Computed values

| compound | symmetry | theory | SOC-induced valence-band spin splitting [meV] | α (VB spin splitting) [eV Å] | CB spin splitting [meV] | spin-splitting strength α in the conduction band [eV Å] |
|---|---|---|---|---|---|---|
| monoclinic K3VO3Se | P21/m | r²SCAN+SOC | 0.00 | 0.00 | 0.00 | 0.00 |